Simulation summary

With DFT (PBE), we obtain for the (11-20) surface of Ga3Al2P5 (R3m) (3.9 Å film) a surface energy of 0.62 J/m².

With PET-OMat-S (machine-learned potential), we obtain for AuCsLi$_2$S$_2$ (C2/m) an elastic Debye temperature of 129.4 K.

Calculations on the In$_2$SSe (100) surface (Pmn2$_1$) (8.2 Å slab) with HSE06@PBE yield an ionization energy of 6.30 eV.

Calculations on the (110) surface of Ni2AgSn (Fm-3m) (6.5 Å film) with DFT (PBEsol) yield a surface energy of 1.33 J/m².

Calculations on AlInO$_3$ (R3m) with DFT (PBE) yield a volume of 11.2 Å³ per atom.

Calculations on SSe$_3$TeZn$_5$ (Imm2) with Stillinger-Weber (force field) yield a bulk modulus of 77 GPa.

Calculations on a two-dimensional structure of BiPb$_3$Sb$_5$Te$_{12}$ with r2SCAN meta-GGA (remark: doubtful: the cell and its end members may not have kept one structure) yield an energy of mixing from PbBi2Te4 and PbSb2Te4 as such sheets of -0.341 meV/atom.

With r2SCAN+rVV10, we obtain for Bi substituting for Sb (site 4 of 6) in Sb2STe2 (P1) (1 in 12) a theoretical widest gap near the Fermi level of 0.271 eV and a theoretical gap between filled and empty levels of 0.271 eV.

Calculations on the CdO$_2$Zn (11$\bar{2}$0) surface (R3m) (5.1 Å slab) with HSE06 hybrid DFT yield a theoretical band gap of 2.36 eV.

Calculations on the Bi$_2$Ca$_4$O (100) surface (I4/mmm) (7.0 Å slab) with DFT (PBEsol) yield a mean distance to the nearest neighbour of 2.677 Å, a distance between the film's outermost nuclei of 4.978 Å and a shortest distance between two atoms of 2.288 Å.

With DFT (PBE), we obtain for the HfN$_2$Ta (11$\bar{2}$0) surface (P$\bar{6}$m2) (4.6 Å slab) a density of states within about 0.2 eV of the Fermi level of 0.705 states/eV per atom.

Calculations on Ge substituting for Bi in NaBi (P4/mmm) (25% Ge) with TPSS yield a density of states within about 0.4 eV of the Fermi level of 0.336 states/eV per atom.

With PBE+D3(BJ), we obtain for a two-dimensional structure of PtS$_2$Se$_2$Sn (C2/m) (thickness 1 layer) a formation energy of -0.32 eV per atom.

With r2SCAN meta-GGA, we obtain for a sheet of InSbTe2Se a theoretical band gap of 0.71 eV.

With DFT (PBEsol), we obtain for alpha-sodium molybdate a static dielectric constant of 6.3. As measured, it has a static permittivity of 4.1 (ceramic, microwave, 13.394 GHz).

Calculations on Al$_3$InO$_6$ (R3) with DFT (PBE) yield a bulk modulus of 200 GPa.

Calculations on A-type scandium oxide with HSE06 hybrid DFT yield a theoretical band gap of 5.24 eV. In the lab, Sc2O3 (Ia-3) shows a band gap of 5.9 eV (single crystal).

Calculations on AsAuBiBr (R3m) with PBE+D3(BJ) yield a volume of 27.0 Å³ per atom.

Calculations on the MoSi$_6$W$_2$ (100) surface (C2/m) (11.8 Å slab) with DFT (PBEsol) (remark: doubtful: it includes the strain energy of another functional's geometry) yield a surface energy of 2.82 J/m².

With r2SCAN meta-GGA, we obtain for the MgSe$_2$Sr (110) surface (P4/mmm) (11.8 Å slab) an electron affinity of 2.96 eV.

Calculations on a sheet of Mo4Se3STe4 with DFT-LDA (remark: doubtful) yield a hole mass (harmonic mean over directions) of 0.946 m_e.

With DFT (PBEsol), we obtain for a neutral Al interstitial in AlGa$_2$InSb$_4$ (Pmm2) (32-atom supercell at -2.25% (100) epitaxial strain ({100} in tetragonal indexing), pure-element chemical potentials) (remark: doubtful) a formation energy of 1.92 eV.

Calculations on the fct iron platinum (101) surface (8.7 Å slab) with DFT (PBEsol) yield a work function of 5.14 eV.

With revPBE+D3(BJ), we obtain for the (11-20) surface of In4GaAs2Sb3 (R3m) (6.8 Å film) (remark: doubtful: it includes the strain energy of another functional's geometry) a surface energy of 0.61 J/m².